[PBEsol0] BAl7N8 [Pm]: calculated energy gap = 5.90 eV